gas-phase abstraction Pt(CH3)3Cp + OH → Pt(CH2)(CH3)2Cp + H2O / r2SCAN-D4//ωB97X-D3(BJ) (remark: the same calculation in ωB97M-V missed its lab check on transition metals' reaction enthalpies) / reaction enthalpy at 298 K -83.0 kJ/mol
gas-phase oxidative addition Pt(CH3)2(cod) + SiH4 → PtH(SiH3)(CH3)2(cod), cod: 1,5-cyclooctadiene / PBE0-D3(BJ)//ωB97X-D3(BJ) (remark: the same calculation in ωB97M-V missed its lab check on transition metals' reaction enthalpies; a species has a lower, rearranged form) / reaction enthalpy at 298 K 8.2 kJ/mol
gas-phase reaction SiH3(NHMe) → SiH2 + MeNH2 / r2SCAN-D4//PBE0-D3(BJ) (remark: not checked against measurements) / reaction enthalpy at 298 K 290.8 kJ/mol
gas-phase reaction Zr(NMe2)3(NEt2) → Zr(NHEt)(NMe2)3 + C2H4 / ωB97M-V//PBE0-D3(BJ) (remark: not checked against measurements) / reaction enthalpy at 298 K 82.9 kJ/mol / Gibbs energy of reaction at 298 K and 1 bar 30 kJ/mol / Gibbs energy of reaction at 500 K and 1 bar -6 kJ/mol / Gibbs energy of reaction at 700 K and 1 bar -42 kJ/mol
the gas-phase ligand exchange Ru(C2H5)Cp(CO)2 + SiCl4 → RuCpCl(CO)2 + SiCl3CH2CH3 / r2SCAN-D4//ωB97X-D3(BJ) (remark: not checked against measurements) / reaction enthalpy at 298 K -17.4 kJ/mol
gas-phase oxidative addition Ir(EtCp) + H2O → IrH(EtCp)(OH) / r2SCAN-D4//ωB97X-D3(BJ) (remark: the same calculation in ωB97M-V missed its lab check on transition metals' reaction enthalpies; strong spin-orbit coupling is left out) / reaction enthalpy at 298 K -285.5 kJ/mol
gas-phase reaction AlH2(OH) → AlH + H2O / CCSD(T)//PBE0-D3(BJ) (remark: not checked against measurements) / reaction enthalpy at 298 K 249.9 kJ/mol
gas-phase reaction SiMe3(vinyl) → SiHMe3 + C2H2 / ωB97M-V//PBE0-D3(BJ) (remark: not checked against measurements) / reaction enthalpy at 298 K 181.7 kJ/mol / Gibbs energy of reaction at 298 K and 1 bar 141 kJ/mol / Gibbs energy of reaction at 500 K and 1 bar 112 kJ/mol / Gibbs energy of reaction at 700 K and 1 bar 83 kJ/mol
the gas-phase reaction CH3CH(CH3)NCCHNC(CH3)CH3 → CH3C(CH3)NCHCNH + CH3CHCH2 / optB88-vdW//PBE0-D3(BJ) (remark: not checked against measurements) / reaction enthalpy at 298 K 83.4 kJ/mol
gas-phase reaction AlF → Al + F / optB88-vdW//PBE0-D3(BJ) (remark: not checked against measurements) / reaction enthalpy at 298 K 686.1 kJ/mol
the gas-phase reaction RuO2 → RuO + O / rev-vdW-DF2//PBE0-D3(BJ) (remark: not checked against measurements; spin-orbit coupling is treated only roughly) / reaction enthalpy at 298 K 605.3 kJ/mol
formation of Rh(SiClF2)(PF3)2 from RhCl(PF3)2 and SiF2 via gas-phase insertion / ωB97M-V//ωB97X-D3(BJ) (remark: this method missed its lab check on transition metals' reaction enthalpies; the bond is only partly broken in the product) / reaction enthalpy at 298 K -209.6 kJ/mol / Gibbs energy of reaction at 100 °C and 1 bar -143.5 kJ/mol / Gibbs energy of reaction at 200 °C and 1 bar -125.2 kJ/mol / Gibbs energy of reaction at 300 °C and 1 bar -107.1 kJ/mol / Gibbs energy of reaction at 400 °C and 1 bar -89.1 kJ/mol
the gas-phase ligand exchange Pt(MeCp)(CH3)3 + BH3 → PtH(MeCp)(CH3)2 + BH2CH3 / PBE0-D3(BJ)//ωB97X-D3(BJ) (remark: not checked against measurements) / reaction enthalpy at 298 K -74.0 kJ/mol
abstraction reaction SnCl$_2$ + SiH$_3$ → SnCl + SiH$_3$Cl in the gas phase / ωB97M-V//ωB97X-D3(BJ) / reaction enthalpy at 298 K -65.6 kJ/mol / Gibbs energy of reaction at 100 °C and 1 bar -59.1 kJ/mol / Gibbs energy of reaction at 200 °C and 1 bar -57.3 kJ/mol / Gibbs energy of reaction at 300 °C and 1 bar -55.4 kJ/mol / Gibbs energy of reaction at 400 °C and 1 bar -53.6 kJ/mol
gas-phase reaction Nb(CH3)3Cl2 → Nb(CH3)2Cl2 + CH3 / CCSD(T)//PBE0-D3(BJ) (remark: not checked against measurements) / reaction enthalpy at 298 K 196.8 kJ/mol
gas-phase protolysis Ir(acac)(CO)2 + CH3OH → Ir(CH3O)(CO)2 + Hacac, Hacac: acetylacetone (enol), acac: acetylacetonate / PBE0-D3(BJ)//ωB97X-D3(BJ) (remark: the same calculation in ωB97M-V missed its lab check on transition metals' reaction enthalpies) / reaction enthalpy at 298 K 136.5 kJ/mol
gas-phase reaction In(OMe) → InH + HCHO / PBE0-D3(BJ) (remark: not checked against measurements) / reaction enthalpy at 298 K 191.6 kJ/mol / reaction entropy at 298 K and 1 bar 120 J/(mol K)
gas-phase silylation reaction SiCl(CH$_3$)$_3$ + Si$_2$H$_6$ → CH$_3$Si(CH$_3$)$_2$SiH$_3$ + SiH$_3$Cl / PBE0-D3(BJ)//ωB97X-D3(BJ) (remark: not checked against measurements) / reaction enthalpy at 298 K 30.9 kJ/mol
gas-phase reaction In(dmap) + H2O → In(OH) + Hdmap, dmap: 1-dimethylamino-2-propoxo / ωB97M-V//PBE0-D3(BJ) (remark: not checked against measurements) / reaction enthalpy at 298 K 34.1 kJ/mol / Gibbs energy of reaction at 298 K and 1 bar 27 kJ/mol / Gibbs energy of reaction at 500 K and 1 bar 22 kJ/mol / Gibbs energy of reaction at 700 K and 1 bar 17 kJ/mol
gas-phase reaction Ni(PF3)4 → Ni(PF3)3 + PF3 / ωB97M(2)//PBE0-D3(BJ) (remark: the same calculation in ωB97M-V missed its lab check) / reaction enthalpy at 298 K 188.3 kJ/mol
gas-phase reaction W(CH3)6 → W(CH3)5 + CH3 / ωB97M-V//PBE0-D3(BJ) / reaction enthalpy at 298 K 152.8 kJ/mol
ligand-exchange pathway from SiHCl$_3$ + BH$_3$ to SiH$_2$Cl$_2$ + BH$_2$Cl in the gas phase / PW6B95-D3(BJ)//ωB97X-D3(BJ) (remark: not checked against measurements) / reaction enthalpy at 298 K -8.2 kJ/mol
the gas-phase silylation MoCl4 + SiH4 → Mo(SiH3)Cl3 + HCl / PBE0-D3(BJ)//ωB97X-D3(BJ) (remark: not checked against measurements) / reaction enthalpy at 298 K 74.1 kJ/mol
the gas-phase reaction Al(CH3CH(CH2)CH3)3 → Al(CH3CH(CH2)CH3)2(CH3CHCH2) + CH3 / rev-vdW-DF2//PBE0-D3(BJ) (remark: not checked against measurements) / reaction enthalpy at 298 K 302.5 kJ/mol
gas-phase reaction SiH3(OEt) → SiH2 + EtOH / ωB97M-V//PBE0-D3(BJ) (remark: not checked against measurements) / reaction enthalpy at 298 K 309.7 kJ/mol / Gibbs energy of reaction at 298 K and 1 bar 264 kJ/mol / Gibbs energy of reaction at 500 K and 1 bar 232 kJ/mol / Gibbs energy of reaction at 700 K and 1 bar 200 kJ/mol
gas-phase reaction Ir(MeCp)(C2H4)2 + H2 → IrH(C2H4)2 + MeCpH / r2SCAN-D4//PBE0-D3(BJ) (remark: not checked against measurements) / reaction enthalpy at 298 K 177.8 kJ/mol
addition MoO$_2$F$_2$(g) + CH$_4$(g) → Mo(CH$_3$O)(OH)F$_2$(g) / r2SCAN-D4//ωB97X-D3(BJ) (remark: not checked against measurements) / reaction enthalpy at 298 K 191.4 kJ/mol
gas-phase reaction MoI4 + H2 → MoHI3 + HI / r2SCAN-D4//PBE0-D3(BJ) (remark: not checked against measurements) / reaction enthalpy at 298 K 129.8 kJ/mol
the gas-phase reaction GeH3(NMe2) → GeH4 + MeN=CH2 / ωB97M-V//PBE0-D3(BJ) (remark: not checked against measurements) / reaction enthalpy at 298 K 87.8 kJ/mol / Gibbs energy of reaction at 298 K and 1 bar 46 kJ/mol / Gibbs energy of reaction at 500 K and 1 bar 17 kJ/mol / Gibbs energy of reaction at 700 K and 1 bar -11 kJ/mol
gas-phase reaction Zr(NMe2)3(OiPr) → ZrH(NMe2)3 + Me2CO / PBE0-D3(BJ) (remark: not checked against measurements) / reaction enthalpy at 298 K 220.1 kJ/mol / reaction entropy at 298 K and 1 bar 164 J/(mol K)
gas-phase oxidative addition Ru(tmm)(CO)2 + SiH2Cl2 → Ru(SiH2Cl)(tmm)Cl(CO)2, tmm: trimethylenemethane / ωB97M-V//ωB97X-D3(BJ) (remark: this method missed its lab check on transition metals' reaction enthalpies) / reaction enthalpy at 298 K -34.0 kJ/mol / Gibbs energy of reaction at 100 °C and 1 bar 35.3 kJ/mol / Gibbs energy of reaction at 200 °C and 1 bar 54.4 kJ/mol / Gibbs energy of reaction at 300 °C and 1 bar 73.3 kJ/mol / Gibbs energy of reaction at 400 °C and 1 bar 92.2 kJ/mol
ligand-exchange pathway from GaF$_3$ + SiH$_2$Cl$_2$ to GaHF$_2$ + SiHCl$_2$F in the gas phase / PBE0-D3(BJ)//ωB97X-D3(BJ) (remark: not checked against measurements) / reaction enthalpy at 298 K -88.5 kJ/mol